1. chlorine interstitial in the subsurface region of Rh(110), 1.6 Cl/nm², most stable site at a depth of 2.15–4.3 Å: RPBE on rescaled rev-vdW-DF2 geometries (remark: the same calculation in rev-vdW-DF2 missed its lab check on pure metals; metastable, as a structure with a displaced host atom lies over 1 eV lower) absorption energy E_abs of Cl referenced to HCl(g) − 1/2 H2(g) (negative when exothermic) 6.44 eV, ΔE relative to on-surface Cl 7.41 eV